Within strained cells' levels (r²SCAN, without spin-orbit coupling), ordered IrHg₀.₅Zn₀.₅In₂ (#84) (temperature: 600, bands: hse06, carriers: holes, doping: 19) is found to have a hole deformation potential of 2.2 eV.
Within strained cells' levels (r²SCAN, without spin-orbit coupling), CdAs2 (Pna21) (temperature: 300, bands: hse06, carriers: holes, doping: 19) is found to have a hole deformation potential of 1.2 eV.
Within strained cells' levels (r²SCAN, without spin-orbit coupling), ordered Sn₀.₂₅Ge₀.₅Si₀.₂₅ (#122) is found to have a hole deformation potential of 2.4 eV.
Within strained cells' levels (r²SCAN, without spin-orbit coupling), BaGe₂As₂ (#105) (temperature: 300, bands: hse06, carriers: holes, doping: 19) is found to have a hole deformation potential of 0.4 eV.
copper indium telluride (#122) (temperature: 300, bands: hse06, carriers: holes, doping: 19) was studied in strained cells' levels (r²SCAN, without spin-orbit coupling), where its hole deformation potential equals 2.4 eV.
Ge2SeS (Pmc21) (temperature: 600, bands: hse06, carriers: holes, doping: 19) was studied in strained cells' levels (r²SCAN, without spin-orbit coupling), where its hole deformation potential equals 2.8 eV.
Within strained cells' levels (r²SCAN, without spin-orbit coupling), PaCoPb (#216) (temperature: 900, bands: hse06, carriers: holes, doping: 19) is found to have a hole deformation potential of 0.6 eV.
Zn₁₁SiSb₉As (#1) (temperature: 600, bands: hse06, carriers: holes, doping: 19) was studied in strained cells' levels (r²SCAN, without spin-orbit coupling), where its hole deformation potential equals 1.7 eV.
Within strained cells' levels (r²SCAN, without spin-orbit coupling), stannite Cu₂HgSiTe₄ (temperature: 300, bands: hse06, carriers: holes, doping: 19) is found to have a hole deformation potential of 2.5 eV.
NaPb₄LaSe₆ (#141) (temperature: 600, bands: hse06, carriers: holes, doping: 19) was studied in strained cells' levels (r²SCAN, without spin-orbit coupling), where its hole deformation potential equals 2.2 eV.
ordered Ba₀.₂₅Ca₀.₇₅Se (#166) (temperature: 300, bands: hse06, carriers: holes, doping: 19) was studied in strained cells' levels (r²SCAN, without spin-orbit coupling), where its hole deformation potential equals 2.3 eV.
ordered Sn₀.₅Ge₀.₅S (#160) (temperature: 900, bands: hse06, carriers: holes, doping: 19) was studied in strained cells' levels (r²SCAN, without spin-orbit coupling), where its hole deformation potential equals 1.9 eV.
Within strained cells' levels (r²SCAN, without spin-orbit coupling), AgAu₂Ge₂Si₃P₆ (#121) (temperature: 900, bands: hse06, carriers: holes, doping: 19) is found to have a hole deformation potential of 2.8 eV.
Within strained cells' levels (r²SCAN, without spin-orbit coupling), In₄S₃ (#12) (temperature: 600, bands: hse06, carriers: holes, doping: 19) is found to have a hole deformation potential of 2.3 eV.
K4ZnBi2 (R-3m) (temperature: 600, bands: hse06, carriers: holes, doping: 19) was studied in strained cells' levels (r²SCAN, without spin-orbit coupling), where its hole deformation potential equals 1.1 eV.
Cu2HfSe3 (C2/m) (temperature: 600, bands: hse06, carriers: holes, doping: 19) was studied in strained cells' levels (r²SCAN, without spin-orbit coupling), where its hole deformation potential equals 2.1 eV.
Ag₂BeGeO₄ (#82) was studied in strained cells' levels (r²SCAN, without spin-orbit coupling), where its hole deformation potential equals 3.0 eV.
Within strained cells' levels (r²SCAN, without spin-orbit coupling), BaMg2Bi2 (P-3m1) (temperature: 900, bands: hse06, carriers: holes, doping: 19) is found to have a hole deformation potential of 2.6 eV.
Bi₂MgTe₄ (#166) was studied in strained cells' levels (r²SCAN, without spin-orbit coupling), where its hole deformation potential equals 5.4 eV.
BaZn₂N₂ (#141) (temperature: 600, bands: hse06, carriers: holes, doping: 19) was studied in strained cells' levels (r²SCAN, without spin-orbit coupling), where its hole deformation potential equals 1.8 eV.
LiTlTe₂ (#122) (temperature: 600, bands: hse06, carriers: holes, doping: 19) was studied in strained cells' levels (r²SCAN, without spin-orbit coupling), where its hole deformation potential equals 1.1 eV.
indium monoxide (#139) was studied in strained cells' levels (r²SCAN, without spin-orbit coupling), where its hole deformation potential equals 3.3 eV.
Within strained cells' levels (r²SCAN, without spin-orbit coupling), AuS (C2/m) (temperature: 600, bands: hse06, carriers: holes, doping: 19) is found to have a hole deformation potential of 2.4 eV.
Ba₃CeTe₇ (#44) (temperature: 600, bands: hse06, carriers: holes, doping: 19) was studied in strained cells' levels (r²SCAN, without spin-orbit coupling), where its hole deformation potential equals 0.9 eV.